a Si vacancy near the interface of SiO2 on 4H-SiC(11-20), 3.8 Å into the 4H-SiC from interface 1, at a site bonded to 4 C
functional: DFT-r2SCAN
remark: one site in one model; one charge is only metastable; the same calculation in HSE06 missed its lab check
transition level above valence band of 4H-SiC (-3/-4): 3.03 eV